DFT results

1. intermetallic Ti2CoAl3 [P6_3/mmc, no. 194]: MACE-MPA-0 (machine-learned potential) elastic constant C44 69.80 GPa, Poisson's ratio (Hill average) 0.282
2. intermetallic CoCuAl3 [R3m, no. 160], (11-20) surface plane, thickness t = 4.1 Å: DFT-r2SCAN net moment 0.36 μB per atom
3. aluminum zirconium carbide (Al4Zr2C5) [R-3m, no. 166], Au on the Zr site, substituted fraction x = 1/8: DFT-r2SCAN lattice constant a 3.344 Å, lattice constant c 41.01 Å, mean distance from the doped site to its 6 nearest neighbours 2.456 Å, change in volume per atom 0.092 %
4. Si3Ge2Sn [P1, no. 1], neutral vacant Si site (site 4 of 6), supercell size: 48 atoms: DFT-r2SCAN calculated gap between filled and empty levels 0.000 eV
5. intermetallic WNi2 [P6/mmm, no. 191], (10-10) surface plane, thickness t = 14.0 Å: WC calculated band gap 0.00 eV
6. potassium lead tin selenide (K2PbSn2Se4) [C2/m, no. 12]: r2SCAN+rVV10 (remark: doubtful: it includes the strain energy of another functional's geometry) energy of formation -0.83 eV per atom
7. NaNpCO5 [Pmn2_1, no. 31], (100) surface plane, thickness t = 4.9 Å: DFT-r2SCAN largest spin moment on one atom 1.490 μB
8. CrMo2CN2 [P-6m2, no. 187], S on the N site, substituted fraction x = 1/8: DFT-HSE06 (remark: doubtful: it includes the strain energy of another functional's geometry) substitution energy -2.87 eV
9. C (carbon) [Fd-3m, no. 227]: DFT-r2SCAN lattice constant a 3.563 Å, density 3.527 g/cm³, mean distance to the nearest neighbour 1.543 Å, mean distance from C to its 4 nearest neighbours 1.543 Å [expt.: a = 3.567 Å (diamond, 298 K, natural specimen, X-ray diffraction), density 3.513 g/cm³ (diamond, theoretical density)]
10. ordered LiYI2.5Br1.5 [Cm, no. 8]: DFT (LDA) (remark: doubtful: it includes the strain energy of another functional's geometry) energy of mixing from LiYI4 and LiYBr4 in the P2/m structure 4.463 meV/atom
11. ordered CdS0.2Se0.6Te0.2 [R3m, no. 160], (11-20) surface plane, thickness t = 8.6 Å: DFT-PBEsol electron affinity 4.26 eV
12. intermetallic BaZnIn4 [Cmcm, no. 63], (110) surface plane, thickness t = 9.0 Å: HSE12s (remark: doubtful) density of states within about 0.2 eV of the Fermi level 0.337 states/eV per atom
13. Cu2TeBr6 [R-3, no. 148], neutral vacant Br site, 36-atom cell, chemical potentials of the pure elements: SevenNet-0+D3(BJ) (machine-learned potential) defect formation energy 1.47 eV
14. intermetallic NiCuSn6 [R-3, no. 148], (11-20) surface plane, thickness t = 9.3 Å: DFT-PBEsol mean distance to the nearest neighbour 2.570 Å, distance between the film's outermost nuclei 8.127 Å, shortest distance between two atoms 2.472 Å
15. Sc2RhGeSi [C2/m, no. 12], (010) surface plane, thickness t = 8.0 Å: DFT-HSE06 density of states within about 0.2 eV of the Fermi level 0.584 states/eV per atom
16. In2Al2NAs3 [P-4m2]: DFT-r2SCAN lattice constant a 3.976 Å, lattice constant c 11.15 Å, density 4.919 g/cm³, mean distance to the nearest neighbour 2.371 Å, mean distance from N to its 4 nearest neighbours 2.263 Å